First-principles data

formula	symmetry	theory	shear modulus [GPa]	E [GPa]	Poisson's ratio	ρ_calc [g/cm3]	bulk modulus [GPa]	universal anisotropic index
La₂PdPtO₆	No. 12	r²SCAN	39.3	109	0.38	8.27	149	3.7
La3AgAu2	P4/mmm	r²SCAN	18.7	51.1	0.37	9.36	65.2	0.06
FeGaV3Se8	R3m	r²SCAN	33.2	83.7	0.26	5.61	58.2	0.62
LaNi₂ZnAl₄	No. 71	r²SCAN	58.3	146	0.25	5.29	95.9	0.33